GGA-PBEsol gives Hf2ZrTiO8 in No. 115 (2 + 2 superlattice) a mean electron effective mass of 1.14 electron masses.

rev-vdW-DF2 gives a 2D form of GeBiSbSe4 (two layers, turned 180°, Se over Bi) a calculated band gap of 0.00 eV.

GGA-PBEsol gives ordered Ga0.5Al0.5Sb in No. 8 a density of 4.878 g/cm³, a mean distance to the nearest neighbour of 2.654 Å, a lattice constant a of 14.40 Å, a lattice constant b of 4.345 Å, a lattice constant c of 7.520 Å and a β of the conventional cell of 100.1 °.

GGA-PBEsol predicts that Y2HfTiC8 in Pmmm (2 + 2 superlattice) has a density of states within about 0.4 eV of the Fermi level of 0.234 states/eV per atom.

r2SCAN meta-GGA predicts that MgScAu6 in No. 164 (2 + 2 superlattice) has a formation energy of -0.51 eV per atom.

r2SCAN+D3(BJ) predicts that a sheet of SnO2 has a calculated smallest direct gap of 3.791 eV.

GGA-PBEsol gives Ta2Ti2Si3Ge in No. 25 (2 + 2 superlattice) a density of 8.411 g/cm³, a mean distance to the nearest neighbour of 2.555 Å, a lattice constant a of 4.546 Å, a lattice constant b of 7.472 Å, a lattice constant c of 7.144 Å and a mean distance from Ti to its 12 nearest neighbours of 2.797 Å.

PET-OMat-S (machine-learned potential) predicts that half-Heusler LaPtBi in No. 216 has a formation energy of -1.02 eV per atom.

r2SCAN meta-GGA gives wurtzite InSb a formation energy of -0.24 eV per atom. As measured, InSb (F-43m) has a formation enthalpy of -31.13 kJ/mol (298 K).

GGA-PBE predicts that fcc Co has a net magnetic moment of 1.66 μB per atom. In experiments on it, the saturation moment per atom is 1.7 μB (fcc, approximate value).

GGA-PBEsol gives FeCoPt4Ni2 in Pmmm (2 + 2 superlattice) a density of 16.16 g/cm³, a mean distance to the nearest neighbour of 2.613 Å, a lattice constant a of 3.626 Å, a lattice constant b of 5.362 Å, a lattice constant c of 10.70 Å and a mean distance from Fe to its 12 nearest neighbours of 2.648 Å.

rSCAN predicts that ordered PdSi0.5Ge0.5 in No. 26 (1 + 1 superlattice) has a density of states within about 0.4 eV of the Fermi level of 0.253 states/eV per atom.

vdW-DF-cx gives MoVSe4 in No. 187 a largest spin moment on one atom of 0.875 μB.

SevenNet-l3i5 (machine-learned potential) gives Y4AlInN6 in No. 47 (1 + 1 superlattice) a volume of 13.6 Å³ per atom.

DFT-LDA gives a sheet of BiSbSe3 (two layers, parallel, Se over a deeper Se) (remark: doubtful) an electron affinity of 5.38 eV.

LAK gives PtAu4 in No. 166 (remark: doubtful: it includes the strain energy of another functional's geometry) a formation energy of 0.11 eV per atom.

revPBE predicts that ordered PtGe0.5Si0.5 in No. 31 (remark: doubtful: it includes the strain energy of another functional's geometry) has a formation energy of -0.53 eV per atom.

DFT-LDA gives Ni6GaGe in No. 123 (1 + 1 superlattice) (remark: doubtful) a density of states within about 0.4 eV of the Fermi level of 0.795 states/eV per atom.

GGA-PBEsol gives NbPbSi2C2Sn2 in Pm (2 + 2 superlattice) a formation energy of 0.23 eV per atom.

GGA-PBEsol predicts that NiPd in No. 123 (3 + 3 superlattice) has a density of states within about 0.4 eV of the Fermi level of 1.490 states/eV per atom, a spin polarisation near the Fermi level of -46.22 %, a largest spin moment on one atom of 0.705 μB, a Drude plasma energy (mean over directions) of 5.905 eV, a Drude plasma energy (in the basal plane) of 6.088 eV and a Drude plasma energy (along c) of 5.521 eV.

vdW-DF-cx gives ordered Zr0.5Ti0.5Si in No. 31 a density of states within about 0.4 eV of the Fermi level of 0.371 states/eV per atom.

GGA-PBEsol predicts that Cs2SnGeI4Br2 in No. 47 (2 + 2 superlattice) has a volume of 40.0 Å³ per atom.

GGA-PBEsol gives Li2TaNbO6 in No. 146 (1 + 1 superlattice) a hole mass (harmonic mean over directions) of 2.086 m_e.

PET-OMat-S+D3(BJ) (machine-learned potential) gives MoSTe in No. 186 a volume of 20.3 Å³ per atom.

PET-MAD-S 1.6+D3(BJ) (machine-learned potential) predicts that a sheet of PtS2 (two layers, turned 180°, S over S) has a binding energy of the two layers of 0.224 J/m².

GGA-PBE gives CoIr in No. 187 (3 + 3 superlattice) a net magnetic moment of 0.83 μB per atom.

rSCAN gives TaNb5C3N3 in P31m (1 + 1 superlattice) (remark: doubtful: it includes the strain energy of another functional's geometry) a formation energy of -1.01 eV per atom.

HSE06 hybrid DFT gives a sheet of WS2 an electron affinity of 3.82 eV.

DFT-LDA gives PdNiSiGe in Pm (1 + 1 superlattice) a formation energy of -0.43 eV per atom.

MACE-MPA-0+D3(BJ) (machine-learned potential) gives Bi2ScAlO6 in No. 160 (1 + 1 superlattice) a volume of 12.9 Å³ per atom.

GGA-PBE predicts that CoRh in No. 129 (4 + 4 superlattice) has a formation energy of 0.04 eV per atom.

GGA-PBE predicts that RuRhNi2 in No. 156 (remark: doubtful: it includes the strain energy of another functional's geometry) has a formation energy of 0.12 eV per atom.